First-principles data

r²SCAN run on La5YO8(NO3)2 [Cmmm] finished: density = 4.84 g/cm^3, cohesive energy per atom = 5.97 eV atom⁻¹
r²SCAN run on Hf2O [P-3m1] finished: density = 13.49 g/cm^3, cohesive energy per atom = 7.04 eV atom⁻¹, N(EF) = 0.214 per eV per atom
r2SCAN+rVV10 run on Ba4C7 [I-42d] finished: density = 4.54 g/cm^3, energy above the convex hull of competing phases = 29 meV atom⁻¹, cohesive energy per atom = 5.83 eV atom⁻¹
r2SCAN+rVV10 run on Ba4AgSc2O7Br2 [I4mm] finished: density = 5.75 g/cm^3, energy above the convex hull of competing phases = 18 meV atom⁻¹, cohesive energy per atom = 5.60 eV atom⁻¹, N(EF) = 0.04 per eV per atom
r²SCAN run on Gd8Cr7O24 [P-1] finished: density = 7.51 g/cm^3, energy above the convex hull of competing phases = 32 meV atom⁻¹, cohesive energy per atom = 6.28 eV atom⁻¹
r²SCAN run on Ca3PdN [Pm-3m] finished: density = 3.67 g/cm^3, energy above the convex hull of competing phases = 58 meV atom⁻¹, cohesive energy per atom = 3.78 eV atom⁻¹, N(EF) = 0.47 per eV per atom
r²SCAN run on MgSeO3·3H2O [P213] finished: density = 2.42 g/cm^3, cohesive energy per atom = 3.80 eV atom⁻¹
r²SCAN run on Y2SnSb [Cmcm] finished: density = 6.02 g/cm^3, energy above the convex hull of competing phases = 13 meV atom⁻¹, cohesive energy per atom = 4.62 eV atom⁻¹, N(EF) = 0.35 per eV per atom
OFR2 run on NiP2 (nickel diphosphide) [Pnnm] finished: density = 4.88 g/cm^3, N(EF) = 0.21 per eV per atom [measured: NiP2 (C2/c): density = 4.62 g/cm³]
r²SCAN run on MgZrZn4 [F-43m] finished: density = 6.41 g/cm^3, cohesive energy per atom = 2.37 eV atom⁻¹, N(EF) = 0.463 per eV per atom
r2SCAN+rVV10 run on Li2PaI6 [P-31c] finished: density = 5.12 g/cm^3, energy above the convex hull of competing phases = 28 meV atom⁻¹, cohesive energy per atom = 3.33 eV atom⁻¹
r2SCAN+rVV10 run on Li3Rh4AgCd4Sn4 [P-42m] finished: density = 9.03 g/cm^3, energy above the convex hull of competing phases = 66 meV atom⁻¹, cohesive energy per atom = 3.48 eV atom⁻¹, N(EF) = 0.40 per eV per atom
LDA run on InGaO3 II finished: density = 6.89 g/cm^3, energy above the convex hull of competing phases = -4 meV atom⁻¹
r²SCAN run on BaSc4Ru3Sb [P4/nmm] finished: density = 6.26 g/cm^3, energy above the convex hull of competing phases = -12 meV atom⁻¹, cohesive energy per atom = 5.16 eV atom⁻¹, N(EF) = 0.49 per eV per atom
r²SCAN run on Mg2Ti3Se8 [P213] finished: density = 4.43 g/cm^3, energy above the convex hull of competing phases = 58 meV atom⁻¹, cohesive energy per atom = 4.19 eV atom⁻¹
r2SCAN+rVV10 run on rutile SnO2 [P42/mnm] finished: density = 6.95 g/cm^3, energy above the convex hull of competing phases = -548 meV atom⁻¹, cohesive energy per atom = 5.01 eV atom⁻¹ [measured: density = 6.95 g/cm³ (cassiterite, single crystal), cohesive energy = 1381.1 kJ/mol (enthalpy of atomisation at 298.15 K)]
rev-vdW-DF2 run on AlNbSe2I5 [C2/m] finished: density = 4.82 g/cm^3, energy above the convex hull of competing phases = 15 meV atom⁻¹
r2SCAN+rVV10 run on B2AsP [Pmc21] finished: density = 4.21 g/cm^3, energy above the convex hull of competing phases = 28 meV atom⁻¹, cohesive energy per atom = 5.08 eV atom⁻¹
r²SCAN run on CoNiGe [P63/mmc] finished: density = 9.05 g/cm^3, energy above the convex hull of competing phases = 44 meV atom⁻¹, cohesive energy per atom = 4.55 eV atom⁻¹, N(EF) = 0.24 per eV per atom
r²SCAN run on BaScHfAsSe3 [Pnma] finished: density = 6.18 g/cm^3, energy above the convex hull of competing phases = 51 meV atom⁻¹, cohesive energy per atom = 5.06 eV atom⁻¹
r2SCAN+rVV10 run on Sr10(AsO4)6(O2) [P-6] finished: density = 4.51 g/cm^3, energy above the convex hull of competing phases = 20 meV atom⁻¹, cohesive energy per atom = 5.20 eV atom⁻¹
r2SCAN+rVV10 run on La2SiO4(SO4) [I-4] finished: density = 5.20 g/cm^3, cohesive energy per atom = 6.26 eV atom⁻¹
r²SCAN run on Cu3Au-type VPt3 finished: density = 17.83 g/cm^3, energy above the convex hull of competing phases = -22 meV atom⁻¹, cohesive energy per atom = 5.95 eV atom⁻¹, N(EF) = 0.95 per eV per atom
r²SCAN run on Na7Mg8Au7HfSn3Sb2O28 [P1] finished: density = 7.16 g/cm^3, cohesive energy per atom = 4.54 eV atom⁻¹
r²SCAN run on Hf3Zr2Ti2N8 [C2/m] finished: density = 8.74 g/cm^3, energy above the convex hull of competing phases = 46 meV atom⁻¹, cohesive energy per atom = 7.08 eV atom⁻¹, N(EF) = 0.27 per eV per atom
r2SCAN+rVV10 run on Tb4Y12As15Te [Im-3m] finished: density = 6.19 g/cm^3, energy above the convex hull of competing phases = -1 meV atom⁻¹, N(EF) = 0.10 per eV per atom
r2SCAN+rVV10 run on ZnGeO3 (zinc metagermanate) [Pbam] finished: density = 5.67 g/cm^3, cohesive energy per atom = 4.51 eV atom⁻¹
r²SCAN run on FePd3Cd [Cmmm] finished: density = 10.58 g/cm^3, energy above the convex hull of competing phases = 11 meV atom⁻¹, cohesive energy per atom = 3.87 eV atom⁻¹, N(EF) = 0.61 per eV per atom
r2SCAN+rVV10 run on TlMo3Re3Te6Se2 [R3] finished: density = 8.96 g/cm^3, cohesive energy per atom = 4.65 eV atom⁻¹
r²SCAN run on Ho2ScRu2Si3 [Cmcm] finished: density = 7.51 g/cm^3, energy above the convex hull of competing phases = 11 meV atom⁻¹, N(EF) = 0.41 per eV per atom
r²SCAN run on NbNiSn [F-43m] finished: density = 8.42 g/cm^3, energy above the convex hull of competing phases = 97 meV atom⁻¹, cohesive energy per atom = 4.97 eV atom⁻¹, N(EF) = 1.12 per eV per atom
r2SCAN+rVV10 run on Hg2Cd3TeS4 [I-4m2] finished: density = 6.13 g/cm^3, energy above the convex hull of competing phases = 31 meV atom⁻¹, cohesive energy per atom = 2.55 eV atom⁻¹